Simulation summary

Compound  Symmetry  System  Method  Result
Na2Bi4O7  C2/c  -  r2SCAN meta-GGA  maximum directional lattice thermal conductivity at 300 K from the Boltzmann transport equation with r2SCAN 1.54 W/m·K
AlZr8  I4/mmm  -  r2SCAN meta-GGA  net magnetization 0.00 Bohr magnetons per atom
Ho3S6Tm2  C2/m  -  r2SCAN, with independent particles  film k at 365 nm 0.30; film refractive index at 365 nm 2.28
Pd4Pt4Sn  I4/mmm  -  G₀W₀@r2SCAN  τe at 2 eV (G₀W₀) 6.9 fs; G0W0 electron inelastic mean free path at 2 eV 5.9 nm; G0W0 electron inelastic mean free path at 5 eV 1.96 nm; G0W0 hole lifetime at 2 eV 2.6 fs; hole IMFP at 2 eV (G0W0) 0.6 nm
Nb3Al2C  P4132  -  r2SCAN meta-GGA  net magnetization 0.00 Bohr magnetons per atom
CaHgO2  R-3m  -  r2SCAN meta-GGA  calculated density 6.56 g/cm3; signed distance to the hull of all other phases (positive above) -110 meV atom⁻¹; cohesive energy Ec 3.98 eV atom⁻¹
Hf3Lu4O12  P-1  temperature: 300, mass of: Lu, mass: 45.0  Boltzmann equation in the hybrid HSE06, with Lu's mass set to 45  relative coherence contribution to the lattice thermal conductivity at 300 K (BTE, HSE06, mass of one element modified) 26.63 %; four-phonon scattering fraction for heat-carrying phonons at 300 K (BTE, HSE06, one element's mass changed) 14.6 %; Λ50% of κL accumulation (300 K, BTE, HSE06, one element's mass changed) 32.6 nm; κL along a at 300 K (HSE06 BTE, one element's mass changed) 2.89 W/m·K; b-axis lattice thermal conductivity κ_lat at 300 K with mass substitution on one element (HSE06, phonon BTE) 2.55 W/m·K; lattice thermal conductivity along the c axis at 300 K (BTE, HSE06) with the atomic mass of one element altered 2.17 W/m·K
Sr7Mo4O19  C2/m  -  r2SCANh, of the electrons alone, at long wavelengths  double refraction 0.093; optical refractive index 2.088